[PBEsol+U] Mg₂CdZnO₄ (#6), neutral V_Mg center (site 2 of 2), under +0.8% of biaxial strain in the (001) plane (on the ordered crystal's own axes), 32-atom cell: net spin moment of the cell = 2 μB, largest spin moment on one atom = 0.286 μB
[rev-vdW-DF2] InCrO₂Cl₂ (#25), Zn_Cr center, 1 in 4: net spin moment of the cell = 8.002 μB, largest spin moment on one atom = 2.627 μB
[HSE06] Ba₃ZrHf₂O₉ (#123), Ga_Hf center, 1 in 4 (remark: doubtful): net spin moment of the cell = 1 μB
[r2SCAN] Cd₄Hg₂S₃Se₃ (#156), neutral Liᵢ center, 36-atom cell (remark: doubtful: the moment doesn't fit the electron count, so bands are partly filled on this k-mesh): net spin moment of the cell = 0.555 μB, largest spin moment on one atom = 0.031 μB
[PBE] Cd₂ZnTe₃ (#156), Li_Zn center, 1 in 4 (remark: doubtful): net spin moment of the cell = 0.160 μB, largest spin moment on one atom = 0.011 μB
[PBE+U] TiO₂ (#227), Cl_O center, 1 in 16: net spin moment of the cell = 1 μB, largest spin moment on one atom = 0.385 μB
[PBE] Bi₂TiMoO₈ (#5), neutral Ti_Bi center (site 2 of 2), 24-atom cell: net spin moment of the cell = 1.001 μB, largest spin moment on one atom = 0.519 μB
[PBE+D3(BJ)] WMo₃S₄Se₄ (#156), neutral V_Mo center (next to 6 Se), 36-atom cell (remark: doubtful): net spin moment of the cell = 0.140 μB, largest spin moment on one atom = 0.016 μB